Task: estimate the LDA result for CuPt-ordered InGaP2 [R3m] (+1.5% biaxial strain in the (0001) plane).
Answer: mean atomic volume 22.8 Å^3/atom